When Ca₃B₂N₄ [Cmce] is calculated with DD-r2SCANH, the excess of the least direct gap over the band gap by DD-r2SCANH is 0.38 eV.
We ran DD-r2SCANH with spin-orbit coupling on Zr3Ti6SbO20 [P2] and found that its excess of the least direct gap over the band gap by DD-r2SCANH is 0.37 eV.
We ran DD-r2SCANH with spin-orbit coupling on Zn₂P₂S₆ (zinc phosphorus trisulfide) [C2/m] and found that its excess of the least direct gap over the band gap by DD-r2SCANH is 0.32 eV.
We ran DD-r2SCANH with spin-orbit coupling on V₂W₃O₁₄ [P2₁/m] and found that its excess of the least direct gap over the band gap by DD-r2SCANH is 0.00 eV.
When Ag₁₅Hg(AsO₄)(SO₄)₃Te₄ [R3] is calculated with DD-r2SCANH with spin-orbit coupling, the excess of the least direct gap over the band gap by DD-r2SCANH is 0.09 eV.
We ran DD-r2SCANH with spin-orbit coupling on BaHgSe₂ [Pca2₁] and found that its excess of the least direct gap over the band gap by DD-r2SCANH is 0.00 eV.
We ran DD-r2SCANH on K₂₇Li₅Si₃₂ [P1] and found that its excess of the least direct gap over the band gap by DD-r2SCANH is 0.05 eV.
We ran DD-r2SCANH with spin-orbit coupling on Lu₈O₁₁ [Cc] and found that its excess of the least direct gap over the band gap by DD-r2SCANH is 0.03 eV.